According to HSE06-D3(BJ) on r2SCAN+rVV10 geometries, a bilayer of GaSe-type Ga2SSe (Se-Ga-Ga-S from the bottom) on HfS2 in AbC BaaB stacking (anion positions in capital letters, lowest plane first, strained to remove the lattice mismatch) (remark: not checked against measurements; sensitive to the layer spacing, which this method didn't relax) has an energy relative to AbC AccA stacking of 16.97 meV per unit cell.